Simulation summary

compound	space group	experiment	theory	bulk modulus B_0 [GPa]
Rh4PdNi	Amm2	-	MACE-MPA-0 (machine-learned potential)	223
Sc₃As₂S	P-3m1, #164	-	PET-MAD-S 1.6 (machine-learned potential)	85
cubic calcium metasilicate perovskite	Pm-3m, #221	bulk modulus = 246 GPa (perovskite, from high-pressure compression data, K0' = 4, not quenchable)	r2SCAN	244
MnFe₈Pt₃Pd₄	P4mm, #99	-	MACE-MPA-0 (machine-learned potential)	176